DFT results

amorphous Ga-Zn mixed oxide with a molar Ga-to-Zn ratio of 1:5, O atom (bonded to 4 Zn; 2.20 Å from the defect) at interstitial H (charge +1; as a hydroxyl; nearest metals Zn at 2.3 Å, Zn at 2.5 Å, Zn at 2.5 Å, Zn at 2.6 Å and Zn at 2.7 Å) by HSE06 on r²SCAN geometries (remark: such values missed their lab check; a learned potential made the glass) -> C_Q(¹⁷O) -1.70 MHz
amorphous Ga-Zn mixed oxide with a molar Ga-to-Zn ratio of 2:1, O atom (bonded to 1 Ga and 2 Zn; 3.25 Å from the defect) at an O vacancy with one H 2.8 Å away (charge -1; as H on metal; the missing O was bonded to 2 Ga and 1 Zn; the metals nearest to the vacant site are Ga at 1.5 Å, Ga at 1.5 Å, Zn at 2.6 Å, Ga at 3.5 Å and Zn at 3.5 Å) by DFT (r2SCAN) (remark: such values missed their lab check; a learned potential made the glass; metals trap two of the electrons) -> C_Q(¹⁷O) 5.52 MHz, electric-field-gradient (EFG) asymmetry η 0.54
amorphous phase of In-Ga-Zn-O with 2:1:3 cation stoichiometry, O atom (neighbours Ga at 1.91 Å (which has 4 O), Zn at 1.96 Å (4 O), Zn at 2.04 Å (4 O), Zn at 2.07 Å (4 O); 2.21 Å from the defect) at an O vacancy (charge +2; the missing O was bonded to 2 Ga and 2 Zn; nearest metals Ga at 2.1 Å, Zn at 2.2 Å, Zn at 2.4 Å, Ga at 2.4 Å and Zn at 3.2 Å) by DFT (r2SCAN) (remark: such values missed their lab check; a learned potential made the glass; the sign means little, as η is near 1) -> C_Q(¹⁷O) 2.37 MHz, electric-field-gradient (EFG) asymmetry η 0.98
amorphous In-Ga-Zn oxide (In:Ga:Zn = 1:1:2), O atom (bonded to 1 Ga and 2 Zn; 3.71 Å from the defect) at an O vacancy with one H 4.3 Å away (charge -1; as H on metal; the missing O was bonded to 2 In and 2 Zn; the metals nearest to the vacant site are In at 1.7 Å, Zn at 1.9 Å, Zn at 2.0 Å, Zn at 2.6 Å and Zn at 3.3 Å) by LAK on r²SCAN geometries (remark: such values missed their lab check; a learned potential made the glass; it may ionize in a larger cell; metals trap two of the electrons, and in HSE06 such forms are almost never as stable as charge +1; includes a lasting rearrangement of the glass) -> C_Q(¹⁷O) 4.01 MHz
amorphous phase of In-Ga-Zn-O with 3:2:1 cation stoichiometry, O atom (bonded to 2 In and 1 Ga; 3.39 Å from the defect) at an O vacancy (charge 0; the missing O was bonded to 1 In and 2 Ga; nearest metals Ga at 1.5 Å, In at 1.9 Å, Ga at 2.2 Å, Ga at 3.4 Å and Ga at 3.5 Å) by LAK on r²SCAN geometries (remark: such values missed their lab check; a learned potential made the glass) -> C_Q(¹⁷O) 5.53 MHz
amorphous phase of In-Ga-Zn-O with 1:3:2 cation stoichiometry, O atom (bonded to 2 Ga and 2 Zn; to 2 Ga and 1 Zn without the defect; 3.80 Å from the defect) at an O vacancy (charge +2; the missing O was bonded to 2 In, 1 Ga and 1 Zn; nearest metals Zn at 2.2 Å, In at 2.3 Å, In at 2.3 Å, Ga at 2.9 Å and Ga at 3.2 Å) by LAK on r²SCAN geometries (remark: such values missed their lab check; a learned potential made the glass) -> C_Q(¹⁷O) 1.58 MHz
amorphous phase of In-Ga-Zn-O with 1:4:1 cation stoichiometry, O atom (bonded to 1 In and 2 Ga; 2.75 Å from the defect) at an O vacancy holding one H (charge +1; as H on metal; the missing O was bonded to 3 Ga; nearest metals Ga at 1.8 Å, Ga at 2.0 Å, Ga at 2.5 Å, Ga at 3.4 Å and In at 3.6 Å) by HSE06 on r²SCAN geometries (remark: such values missed their lab check; a learned potential made the glass) -> C_Q(¹⁷O) 5.82 MHz
amorphous In-Zn mixed oxide with a molar In-to-Zn ratio of 5:1, O atom (bonded to 3 In; 3.78 Å from the defect) at interstitial H (charge +1; as a hydroxyl; nearest metals In at 2.4 Å, In at 2.6 Å, Zn at 2.8 Å, In at 2.8 Å and In at 2.8 Å) by HSE06 on r²SCAN geometries (remark: such values missed their lab check; a learned potential made the glass) -> C_Q(¹⁷O) 5.64 MHz
amorphous phase of In-Ga-Zn-O with 4:1:1 cation stoichiometry, O atom (bonded to 4 In; to 3 In without the defect; 3.28 Å from the defect) at an O vacancy (charge 0; the missing O was bonded to 4 In; nearest metals In at 1.8 Å, In at 2.1 Å, In at 2.2 Å, In at 2.8 Å and In at 3.5 Å) by DFT (r2SCAN) (remark: such values missed their lab check; a learned potential made the glass; includes a lasting rearrangement of the glass) -> C_Q(¹⁷O) -2.19 MHz, electric-field-gradient (EFG) asymmetry η 0.81
amorphous In-Ga oxide (In:Ga = 1:2), O atom (bonded to 3 Ga at 1.85 to 1.91 Å), defect-free, quenched sample 4 by HSE06 on r²SCAN geometries (remark: such values missed their lab check; a learned potential made the glass) -> C_Q(¹⁷O) 5.61 MHz
amorphous Ga-Zn mixed oxide with a molar Ga-to-Zn ratio of 5:1, O atom (bonded to 2 Ga at 1.80 to 1.82 Å), non-defective cell, melt-quench realization 8 by DFT (r2SCAN) (remark: such values missed their lab check; a learned potential made the glass) -> C_Q(¹⁷O) 5.39 MHz, electric-field-gradient (EFG) asymmetry η 0.58
amorphous In-Ga-Zn oxide (In:Ga:Zn = 1:3:6), O atom (bonded to 2 In and 1 Ga; 3.10 Å from the defect) at an O vacancy holding two H (charge +2; as one H on metal and a hydroxyl; the missing O was bonded to 2 Ga and 1 Zn; nearest metals Ga at 1.8 Å, Ga at 1.9 Å, Zn at 2.6 Å, Zn at 3.2 Å and Ga at 3.4 Å) by DFT (r2SCAN) (remark: such values missed their lab check; a learned potential made the glass) -> C_Q(¹⁷O) 3.90 MHz, electric-field-gradient (EFG) asymmetry η 0.28
amorphous phase of In-Ga-Zn-O with 5:1:3 cation stoichiometry, O atom (bonded to 2 In and 1 Zn; 3.90 Å from the defect) at an O vacancy (charge 0; the missing O was bonded to 4 In; nearest metals In at 1.8 Å, In at 1.9 Å, In at 1.9 Å, In at 3.6 Å and In at 3.7 Å) by DFT (r2SCAN) (remark: such values missed their lab check; a learned potential made the glass) -> C_Q(¹⁷O) 3.85 MHz, electric-field-gradient (EFG) asymmetry η 0.31
amorphous-phase Ga2O3, O atom (bonded to 3 Ga; 2.64 Å from the defect) at an O vacancy holding one H (charge +1; as H on metal; the missing O was bonded to 3 Ga; nearest metals Ga at 1.9 Å, Ga at 2.0 Å, Ga at 2.4 Å, Ga at 2.8 Å and Ga at 3.6 Å) by LAK on r²SCAN geometries (remark: such values missed their lab check; a learned potential made the glass) -> C_Q(¹⁷O) 5.41 MHz
amorphous In-Ga-Zn oxide (In:Ga:Zn = 1:1:4), O atom (bonded to 1 In, 1 Ga and 1 Zn; 3.28 Å from the defect) at an O vacancy holding one H (charge -1; as H on metal; the missing O was bonded to 1 In and 3 Zn; nearest metals Zn at 1.7 Å, Zn at 1.9 Å, Zn at 2.0 Å, In at 2.4 Å and Zn at 3.6 Å) by LAK on r²SCAN geometries (remark: such values missed their lab check; a learned potential made the glass; it may ionize in a larger cell; metals trap two of the electrons, and in HSE06 such forms are almost never as stable as charge +1; includes a lasting rearrangement of the glass) -> C_Q(¹⁷O) 3.69 MHz
amorphous In-Zn oxide (In:Zn = 2:1), O atom (bonded to 3 In and 1 Zn at 1.92 to 2.29 Å), defect-free, quenched sample 4 by DFT (r2SCAN) (remark: such values missed their lab check; a learned potential made the glass) -> C_Q(¹⁷O) 3.40 MHz, electric-field-gradient (EFG) asymmetry η 0.83